Calculated properties

r2SCAN gives MnBe (space group Pm-3m, cubic) a calculated density of 5.24 g/cm^3, a ΔE vs. competing phases of 40 meV per atom, a crystal binding energy relative to isolated atoms of 3.65 eV per atom and a DOS at EF of 0.31 per eV per atom.
r2SCAN gives ZnGa6PbAs8 (space group F-43m, cubic) a calculated density of 5.65 g/cm^3, a ΔE vs. competing phases of 35 meV per atom, a crystal binding energy relative to isolated atoms of 3.12 eV per atom and a DOS at EF of 0.02 per eV per atom.
r2SCAN predicts that PdO (space group Fm-3m) has a calculated density of 8.87 g/cm^3 and a crystal binding energy relative to isolated atoms of 3.64 eV per atom. In experiments on PdO (P42/mmc), the density is 8.2 g/cm³ and the cohesive energy is 741 kJ/mol (heats of formation).
r2SCAN+rVV10 predicts that Cu3WSe5 (space group C2, monoclinic) has a calculated density of 6.02 g/cm^3, a ΔE vs. competing phases of 92 meV per atom and a crystal binding energy relative to isolated atoms of 4.05 eV per atom.